First-principles data

PBEsol run on Br3RbV (P63/mmc, No. 194), (10-10) surface plane, t_film = 12.7 Å finished: surface energy = 0.09 J/m²
r²SCAN run on BaCaInZn (F-43m, No. 216), (110) surface plane, t_film = 5.5 Å finished: surface energy = 0.44 J/m²
LDA run on TaIr (P4/mmm), (110) surface, 6.0 Å film finished: surface energy = 3.70 J/m²
r²SCAN run on CoSi2Ti2 (P4/mbm, No. 127), (100) surface plane, t_film = 8.8 Å finished: surface energy = 2.42 J/m²